Formula  Space group  Method  Result
rock-salt barium oxide  Fm-3m  HSE06  magnetic moment per atom 0.0 μ_B/atom
La$_4$Au$_3$Ge  Pmm2  r2SCAN  volume per atom 28 Å³ per atom